Calculated properties

At the DFT-PBEsol level, fcc CrH2 (remark: not the ground state) shows a density of 5.423 g/cm3, a mean NN distance of 1.751 Å, a length of lattice vector a of 4.044 Å and a ⟨dNN⟩ (Cr site, 8-fold coordination) of 1.751 Å.
At the DFT-PBE level, RbBi2 in Fd-3m (-1% biaxial strain in the (001) plane) shows a density of 7.308 g/cm3, a mean NN distance of 3.599 Å, a shortest Rb–neighbor distance in the first coordination shell of 3.998 Å, a longest Rb–neighbour distance in the first coordination sphere of 4.205 Å and a strain along the (001) plane normal of 1.847 %.
According to r2SCAN+D3(BJ), S4SnTa in P-6m2, no. 187 has a density of 5.649 g/cm3, a mean NN distance of 2.530 Å, a length of lattice vector a of 3.440 Å, a cell length c of 12.27 Å and a ⟨dNN⟩ (Ta site, 6-fold coordination) of 2.499 Å.
According to DFT-PBEsol, Mn2NiCu in R3m has a density of 9.100 g/cm3, a mean NN distance of 2.404 Å, a length of lattice vector a of 2.455 Å, a cell length c of 24.35 Å and a ⟨dNN⟩ (Mn site, 12-fold coordination) of 2.446 Å.
At the DFT-PBEsol level, Mn2O3S3Y2 in P-4m2, no. 115 shows a density of 4.603 g/cm3, a mean NN distance of 2.173 Å, a length of lattice vector a of 3.693 Å, a cell length c of 11.42 Å and a ⟨dNN⟩ (Mn site, 5-fold coordination) of 2.060 Å.
At the DFT-PBEsol level, GeSc2Se2Te2 in R3m, no. 160 shows a density of 5.062 g/cm3, a mean NN distance of 2.669 Å, a length of lattice vector a of 3.746 Å, a cell length c of 46.61 Å and a ⟨dNN⟩ (Sc site, 6-fold coordination) of 3.206 Å.
At the DFT-PBEsol level, ordered Cd0.5Hg0.5SnS2 in P3m1, no. 156 shows a density of 5.494 g/cm3, a mean NN distance of 2.666 Å, a length of lattice vector a of 4.616 Å, a cell length c of 11.12 Å and a ⟨dNN⟩ (Sn site, 4-fold coordination) of 2.696 Å.
At the DFT (r2SCAN) level, FeO4Ta in C2/m, no. 12 shows a density of 6.489 g/cm3, a mean NN distance of 1.908 Å, a length of lattice vector a of 12.58 Å, a b lattice parameter of 3.849 Å, a cell length c of 6.664 Å and a lattice parameter β (conventional cell) of 107.4 deg.